DFT results

With r2SCAN+rVV10, we obtain for Be3W3H16C4O12 in No. 218 a ρ of 3.27 g/cm^3 and an E_coh per atom of 4.97 eV per atom.